First-principles data

oxygen vacancy with 2 neighboring O replaced by 2 N near the interface between amorphous SiO2 and amorphous InGaZnO4 (model 2), 0.5 Å into the a-InGaZnO4 from interface 2 | HSE06 (remark: one site in one model; one charge is only metastable; the defect moves or rebonds away from this site; includes a wider rearrangement of the stack; this method missed its lab check) | (0/-1) charge transition level above the a-InGaZnO4 VBM 5.10 eV
an O vacancy with added H near the interface of amorphous Al2O3 on amorphous InGaZnO4, 5.1 Å into the amorphous Al2O3 from interface 2 | r2SCAN (remark: one site in one model; one charge is only metastable; the passivant doesn't stay bonded at the defect; the same calculation in HSE06 missed its lab check) | (+2/+1) charge transition level above the a-InGaZnO4 VBM -0.01 eV